the gas-phase abstraction Ru(chd)(CO)3 + H → Ru(cyclo[CH2CHCHCHCHCH])(CO)3 + H2, chd: 1,3-cyclohexadiene / r2SCAN-D4//ωB97X-D3(BJ) (remark: the same calculation in ωB97M-V missed its lab check on transition metals' reaction enthalpies) / reaction enthalpy ΔHr (298 K) -83.6 kJ mol⁻¹
the gas-phase reaction HfMe4 + NH3 → HfMe3(NH2) + CH4 / CCSD(T)//PBE0-D3(BJ) (remark: not checked against measurements) / ΔrH(298 K) -122.4 kJ mol⁻¹
gas-phase reaction La(iPr-fmd)3 + H2O → La(OH)(iPr-fmd)2 + HiPr-fmd, iPr-fmd: N,N'-diisopropylformamidinato / r2SCAN-D4//PBE0-D3(BJ) (remark: not checked against measurements) / ΔrH(298 K) 22.5 kJ mol⁻¹
the gas-phase reaction MoOCl4 + SiH3OH → MoO(OSiH3)Cl3 + HCl, second reactant: a molecular model of a lone silanol, in its smallest model; surface modeled: silica / PW6B95-D3(BJ)//ωB97X-D3(BJ) (remark: not checked against measurements) / reaction enthalpy ΔHr (298 K) -18.9 kJ mol⁻¹
gas-phase reaction SiF2(CH3)2 → SiF2CH2 + CH4 / r2SCAN+rVV10//PBE0-D3(BJ) (remark: not checked against measurements) / heat of reaction, ΔH, at 298 K 286.1 kJ mol⁻¹
homogeneous gas reaction in which Rh(CH₂CHCH₂)₃ and SiH₂Cl₂ swap ligands to yield RhH(CH₂CHCH₂)₂ and SiHCl₂CH₂CHCH₂ / PW6B95-D3(BJ)//ωB97X-D3(BJ) (remark: not checked against measurements) / reaction enthalpy ΔHr (298 K) 9.2 kJ mol⁻¹
the gas-phase protolysis NbCl5 + (CH3)2NNH2 → Nb(CH3N(CH3)NH)Cl4 + HCl / ωB97M-V//ωB97X-D3(BJ) (remark: this method missed its lab check on transition metals' reaction enthalpies) / reaction enthalpy ΔHr (298 K) -43.7 kJ mol⁻¹ / Gibbs free energy of reaction at 100 °C and 1 bar -34.5 kJ mol⁻¹ / Gibbs free energy of reaction at 200 °C and 1 bar -32.1 kJ mol⁻¹ / Gibbs free energy of reaction at 300 °C and 1 bar -30.0 kJ mol⁻¹ / Gibbs free energy of reaction at 400 °C and 1 bar -27.9 kJ mol⁻¹
gas-phase protolysis MoOF4 + HN(CH3)2 → MoO(N(CH3)2)F3 + HF / PBE0-D3(BJ)//ωB97X-D3(BJ) (remark: the same calculation in ωB97M-V missed its lab check on transition metals' reaction enthalpies) / reaction enthalpy ΔHr (298 K) -1.5 kJ mol⁻¹
oxidative addition reaction CuCl + H₂ → CuH₂Cl in the gas phase / r2SCAN-D4//ωB97X-D3(BJ) (remark: the same calculation in ωB97M-V missed its lab check on transition metals' reaction enthalpies; a species has a lower, rearranged form; a species is a high-lying triplet, not what would really form) / reaction enthalpy ΔHr (298 K) 180.1 kJ mol⁻¹
the gas-phase reaction InH2(NEtMe) → InH3 + MeN=CHMe / ωB97M-V//PBE0-D3(BJ) (remark: not checked against measurements) / ΔrH(298 K) 89.5 kJ mol⁻¹ / reaction free energy at 298 K and 1 bar 44 kJ mol⁻¹ / reaction free energy at 500 K and 1 bar 12 kJ mol⁻¹ / reaction free energy at 700 K and 1 bar -19 kJ mol⁻¹
gas-phase protolysis RhCp(CO)2 + CH3OH → Rh(CH3O)(CO)2 + CpH / PW6B95-D3(BJ)//ωB97X-D3(BJ) (remark: the same calculation in ωB97M-V missed its lab check on transition metals' reaction enthalpies) / reaction enthalpy ΔHr (298 K) 178.9 kJ mol⁻¹
the gas-phase reaction Al(CH2CHCH2)(CH3)2 → AlH(CH3)2 + CH2CCH2 / RPBE//PBE0-D3(BJ) (remark: the same calculation in ωB97M-V missed its lab check) / heat of reaction, ΔH, at 298 K 136.2 kJ mol⁻¹